Computed values

DFT (r2SCAN) gives HfOSe (P213) a bulk modulus K of 141 GPa.
DFT (r2SCAN) gives YFe4Al8 (#139) a ρ_calc of 4.62 g/cm^3, an energy above the lowest-energy combination of other phases of -28 meV/atom, a cohesive energy of 4.34 eV/atom and a DOS(EF) of 0.48 per eV per atom.
r²SCAN+rVV10 predicts that a (001)-oriented Mg3Bi2Te surface (#12) has a surface formation energy of 0.4 J/m2.
DFT (r2SCAN) predicts that Li3RuO4 (#13) has a net magnetization of 0.0 μB/atom.
r²SCAN+U predicts that Fe11Ti5O24 (#1) has a heat of formation of -2.2 eV/atom.
DFT (r2SCAN) gives a (211)-oriented C15 ScFe2 surface a surface formation energy of 2.1 J/m2.
hybrid DFT (HSE06) gives CuZn2GaTe4 (#121) a calculated direct band gap of 1.68 eV, a calculated band gap with SOC of 1.42 eV, a ρ_calc of 5.67 g/cm^3 and an energy above the lowest-energy combination of other phases of 3 meV/atom.
Boltzmann equation in r²SCAN+rVV10 gives BaCaSn (#62) a wave-like tunneling fraction of the lattice thermal conductivity at 300 K from the Boltzmann transport equation with r2SCAN of 4.23 %, a ratio of κL in the most conductive direction to that in the least conductive at 300 K (Boltzmann transport, r²SCAN) of 1.22, a r2SCAN BTE phonon thermal conductivity κph in the direction of poorest heat conduction at 300 K of 1.63 W m⁻¹ K⁻¹, an average frequency-normalised phonon broadening at 300 K from r2SCAN including dispersion interactions of 1.3 % and a κl,avg (300 K, phonon BTE, r2SCAN) of 1.75 W m⁻¹ K⁻¹.